DFT results

cubic GaAs (space group F-43m), shear plane (001), shear direction [100], remaining stresses zero
functional: r²SCAN
strain energy at 35% shear strain: 418.3 meV/atom

rhombohedral LiNbO$_3$ (space group R3c), LiNbO$_3$-type phase, compressed in the [10-10] direction under uniaxial stress conditions
functional: r²SCAN
remark: past the peak, where the crystal may have given way; past the first instability in r2SCAN
E$_{strain}$ at 22.5% compressive strain: 425.3 meV/atom

AlN (space group P6$_3$mc), ordered alloy formed by replacing 1 out of every 8 N atoms with C, wurtzite structure, neutral Al8N7C cell of symmetry Cm, in shear on (10-10) along [-12-10], other stresses relaxed
functional: r²SCAN
remark: the cell distorts with no load, and only one orientation of that was followed
strain energy at 1.4% shear strain: 0.7 meV/atom
strain energy at 3.5% shear strain: 4.5 meV/atom
strain energy at 7% shear strain: 18.0 meV/atom
strain energy at 10.5% shear strain: 40.2 meV/atom
strain energy at 14% shear strain: 70.1 meV/atom
strain energy at 17.5% shear strain: 106.1 meV/atom

MgO (space group Fm-3m), in shear on (111) along [1-10], other stresses relaxed
functional: r²SCAN
remark: past the first instability in r2SCAN
strain energy at 17.5% shear strain: 95.9 meV/atom
strain energy at 21% shear strain: 130.8 meV/atom
strain energy at 24.5% shear strain: 167.2 meV/atom
strain energy at 26.2% shear strain: 184.9 meV/atom
strain energy at 28% shear strain: 203.8 meV/atom
strain energy at 31.5% shear strain: 239.3 meV/atom

tetragonal Ru$_2$Al$_3$ (space group I4/mmm), Os$_2$Al$_3$ structure, under uniaxial tensile stress along [100]
functional: r²SCAN
energy relative to the unstrained structure at 1% tensile strain: 1.1 meV/atom
energy relative to the unstrained structure at 2.5% tensile strain: 6.9 meV/atom
energy relative to the unstrained structure at 5% tensile strain: 26.1 meV/atom
energy relative to the unstrained structure at 7.5% tensile strain: 55.8 meV/atom
energy relative to the unstrained structure at 10% tensile strain: 94.3 meV/atom
energy relative to the unstrained structure at 12.5% tensile strain: 139.5 meV/atom

rhombohedral Al$_2$O$_3$ (space group R-3c), corundum structure, equibiaxial tensile strain in the (0001) plane, out-of-plane stress relaxed
functional: r²SCAN
strain energy at 12% biaxial strain: 369.4 meV/atom
strain energy at 14% biaxial strain: 483.1 meV/atom

cubic RuSi (space group Pm-3m), tensile loading in the [111] direction, uniaxial stress state
functional: r²SCAN
remark: past the first instability in r2SCAN
energy relative to the unstrained structure at 25% tensile strain: 284.3 meV/atom
energy relative to the unstrained structure at 27.5% tensile strain: 320.1 meV/atom
energy relative to the unstrained structure at 30% tensile strain: 355.3 meV/atom
energy relative to the unstrained structure at 32.5% tensile strain: 389.6 meV/atom

cubic Ta (space group Im-3m), under uniaxial compression along [111], all other stress components relaxed
functional: r²SCAN
remark: past the first instability in r2SCAN
E$_{strain}$ at 10% compressive strain: 112.7 meV/atom
E$_{strain}$ at 12% compressive strain: 179.4 meV/atom
E$_{strain}$ at 14% compressive strain: 276.1 meV/atom
E$_{strain}$ at 16% compressive strain: 411.2 meV/atom
E$_{strain}$ at 18% compressive strain: 594.4 meV/atom
E$_{strain}$ at 20% compressive strain: 838.6 meV/atom

cubic InP (space group F-43m), shear plane (111), shear direction [1-10], remaining stresses zero
functional: r²SCAN
strain energy at 21% shear strain: 87.4 meV/atom
strain energy at 24.5% shear strain: 115.5 meV/atom
strain energy at 28% shear strain: 145.8 meV/atom
strain energy at 31.5% shear strain: 177.7 meV/atom
strain energy at 35% shear strain: 210.0 meV/atom
strain energy at 38.5% shear strain: 240.9 meV/atom

trigonal SiO$_2$ (space group P3$_1$21), α-quartz structure, uniaxial tension along [2-1-13], all other stress components relaxed
functional: r²SCAN
remark: the indices depend on the axes' setting, which may be turned 180° about c from the usual one
energy relative to the unstrained structure at 31.2% tensile strain: 522.0 meV/atom
energy relative to the unstrained structure at 31.9% tensile strain: 542.4 meV/atom

Al3Sc (space group Pm-3m), L12 structure, in shear on (111) along [11-2], other stresses relaxed
functional: r²SCAN
strain energy at 21% shear strain: 117.5 meV/atom
strain energy at 22.8% shear strain: 130.8 meV/atom
strain energy at 24.5% shear strain: 143.7 meV/atom

cubic ZrN (space group Fm-3m), shear plane (001), shear direction [110], remaining stresses zero
functional: r²SCAN
strain energy at 1.4% shear strain: 0.9 meV/atom
strain energy at 3.5% shear strain: 5.9 meV/atom
strain energy at 7% shear strain: 23.6 meV/atom
strain energy at 10.5% shear strain: 53.8 meV/atom
strain energy at 14% shear strain: 96.6 meV/atom
strain energy at 17.5% shear strain: 151.5 meV/atom